DFT results

Task: estimate the LDA result for cubic MgY2In [No. 225].
Answer: formation energy per atom -0.41 eV per atom